crystal & symmetry & case & method & result \\
\hline
Ti$_3$TaSr$_4$O$_{12}$ & Im-3m & neutral oxygen interstitial, periodic cell with 40 atoms & r2SCAN meta-GGA & average DOS within approximately ±0.4 eV of the Fermi level 0.018 states/eV per atom \\
Ni$_2$ZrP$_2$ & I4/mmm & molybdenum replacing zirconium, 1 in every 5 substituted & r2SCAN meta-GGA & average DOS within approximately ±0.4 eV of the Fermi level 0.393 states/eV per atom \\
InAu$_2$Mg$_3$ & Pmc2$_1$ & neutral indium-site vacancy, periodic cell with 24 atoms & r2SCAN meta-GGA & average DOS within approximately ±0.4 eV of the Fermi level 0.316 states/eV per atom \\
Cr$_3$W & P4/mmm & - & GGA-PBEsol & average DOS within approximately ±0.4 eV of the Fermi level 0.750 states/eV per atom; degree of spin polarisation around E$_F$ -2.84 %; largest on-site spin moment 0.275 μ_B \\
AgPt$_{12}$Mg$_3$ & P4/mmm & neutral magnesium-on-platinum antisite (site 3 of 5), periodic cell with 32 atoms & HISS & average DOS within approximately ±0.4 eV of the Fermi level 0.551 states/eV per atom \\
CoFe$_5$Mn$_2$Hf$_4$ & C2/m & - & HISS & average DOS within approximately ±0.4 eV of the Fermi level 0.282 states/eV per atom; degree of spin polarisation around E$_F$ 20.34 %; largest on-site spin moment 3.379 μ_B \\
SnPd$_4$BaP$_2$ & P4/mmm & neutral barium-site vacancy, periodic cell with 32 atoms & optB88-vdW & average DOS within approximately ±0.4 eV of the Fermi level 0.581 states/eV per atom \\
Cu$_2$CaP$_2$ & I4/mmm & - & DFT-LDA & average DOS within approximately ±0.4 eV of the Fermi level 0.301 states/eV per atom \\
HfWSi & Pnma & neutral Si vacancy, 24-atom cell & HSE06 hybrid DFT & average DOS within approximately ±0.4 eV of the Fermi level 0.326 states/eV per atom \\
Rh$_4$La$_2$Ge$_3$Si & P-4m2 & neutral germanium-on-rhodium antisite (site 1 of 3), periodic cell with 40 atoms & HSE06 hybrid DFT & average DOS within approximately ±0.4 eV of the Fermi level 0.482 states/eV per atom \\
Zr5Te6 & P-3m1 & - & HSEsol & average DOS within approximately ±0.4 eV of the Fermi level 0.410 states/eV per atom \\
MgZnGaAl2 & I4mm & Li substituting for Mg, 1 in 5 & r²SCAN+SOC & average DOS within approximately ±0.4 eV of the Fermi level 0.206 states/eV per atom \\
La$_5$BaSb$_6$ & C2/m & - & GGA-PBEsol & average DOS within approximately ±0.4 eV of the Fermi level 0.542 states/eV per atom; G$_H$ 22.45 GPa; Young's modulus (Voigt–Reuss–Hill average) 58.75 GPa; VRH Poisson's ratio 0.308; longitudinal sound velocity v$_l$ (polycrystalline) 3.609 km/s; v$_t$ (polycrystal) 1.900 km/s \\
Al$_4$NiRh$_2$Ru & Amm2 & - & vdW-DF-cx & average DOS within approximately ±0.4 eV of the Fermi level 0.308 states/eV per atom \\
ordered CuGa$_{0.5}$Al$_{1.5}$ & P-4m2 & cobalt replacing copper, 1 in every 8 substituted & BEEF-vdW & average DOS within approximately ±0.4 eV of the Fermi level 0.354 states/eV per atom \\
Zr$_3$ScN & Pm-3m & neutral scandium-site vacancy, periodic cell with 35 atoms & r²SCAN+rVV10+SOC & average DOS within approximately ±0.4 eV of the Fermi level 0.826 states/eV per atom \\
Mo$_6$Nb$_2$Ti & P-31m & - & GGA-PBEsol & average DOS within approximately ±0.4 eV of the Fermi level 0.705 states/eV per atom \\
PdCuLaSb$_2$ & P4/nmm & neutral antimony-site vacancy (4-fold site), periodic cell with 40 atoms & r²SCAN+D3(BJ) & average DOS within approximately ±0.4 eV of the Fermi level 0.391 states/eV per atom \\
Al$_{12}$NiRu & Amm2 & - & GGA-PBEsol & average DOS within approximately ±0.4 eV of the Fermi level 0.400 states/eV per atom \\
Al$_6$Cu$_2$IrRu$_3$ & P4/mmm & - & SG4 & average DOS within approximately ±0.4 eV of the Fermi level 0.484 states/eV per atom \\
FeRu$_2$Nb & Fm-3m & neutral niobium-on-ruthenium antisite, periodic cell with 32 atoms & GGA-PBEsol & average DOS within approximately ±0.4 eV of the Fermi level 0.817 states/eV per atom; degree of spin polarisation around E$_F$ -20.25 %; total spin magnetic moment of the cell 33.36 μ_B; largest on-site spin moment 3.112 μ_B \\
Al$_3$Pt$_2$ & P-3m1 & - & BEEF-vdW & average DOS within approximately ±0.4 eV of the Fermi level 0.203 states/eV per atom \\
MnGaAl & P42/mmc & - & mBEEF & average DOS within approximately ±0.4 eV of the Fermi level 0.455 states/eV per atom; degree of spin polarisation around E$_F$ -19.79 %; largest on-site spin moment 2.355 μ_B \\
Ti2InGa & P4/mmm & neutral In vacancy, 32-atom cell & HISS & average DOS within approximately ±0.4 eV of the Fermi level 0.498 states/eV per atom \\